Computed values

- gas-phase ion-pair formation e⁻ + WO2(NMe2) → WO2⁻ + NMe2⁺ (rearranged) + e⁻: ωB97M-V//ωB97X-D3(BJ) (remark: not checked against measurements) thermodynamic energy threshold E_thr at 0 K 7.88 eV
- gas-phase dissociative ionization e⁻ + MgCp(SMe) → MgCp + SMe⁺ (rearranged) + 2 e⁻: r2SCAN-D4//ωB97X-D3(BJ) (remark: not checked against measurements) thermodynamic energy threshold E_thr at 0 K 11.10 eV
- gas-phase dissociative ionization e⁻ + Hf(NMe2)3(OSiH3) → Hf(NMe2)3 + SiH3O⁺ (rearranged) + 2 e⁻: PBE0-D3(BJ)//ωB97X-D3(BJ) (remark: not checked against measurements) thermodynamic energy threshold E_thr at 0 K 12.26 eV
- gas-phase dissociative electron attachment e⁻ + P(NEt2)2(OH) → P(NEt2)2⁻ + OH: B2GP-PLYP-D3(BJ)//ωB97X-D3(BJ) (remark: not checked against measurements) thermodynamic energy threshold E_thr at 0 K 3.56 eV
- the gas-phase dissociative electron attachment e⁻ + LaCl2(NiPr2) → LaCl(NiPr2) + Cl⁻: B2GP-PLYP-D3(BJ)//ωB97X-D3(BJ) (remark: not checked against measurements) thermodynamic energy threshold E_thr at 0 K 1.86 eV
- gas-phase dissociative ionization e⁻ + WCl5(NMe3) → WCl4(NMe3) + Cl⁺ + 2 e⁻: PBE0-D3(BJ)//ωB97X-D3(BJ) (remark: not checked against measurements) thermodynamic energy threshold E_thr at 0 K 15.50 eV
- gas-phase dissociative electron attachment e⁻ + Hf(OMe)4(thf) → Hf(OMe)3(thf) + OCH3⁻, thf: tetrahydrofuran: B2GP-PLYP-D3(BJ)//ωB97X-D3(BJ) (remark: not checked against measurements) thermodynamic energy threshold E_thr at 0 K 3.68 eV
- the gas-phase dissociative ionization e⁻ + GaCl(NMe2)2 → GaCl(NMe2) + NMe2⁺ (rearranged) + 2 e⁻: ωB97M-V//ωB97X-D3(BJ) (remark: not checked against measurements) thermodynamic energy threshold E_thr at 0 K 8.86 eV